First-principles data

Compound	Space group	Theory	Bulk over shear modulus	Longitudinal sound speed [km/s]	Transverse sound speed [km/s]	Mean sound speed [km/s]	Debye temperature [K]	Minimum lattice thermal conductivity [W/(m K)]
Sr2Cu2HfS5	C2/m	r²SCAN	1.85	4.58	2.57	2.86	310	0.72
Cs2Te2	Pbam	r2SCAN+rVV10	1.56	2.43	1.43	1.58	134	0.24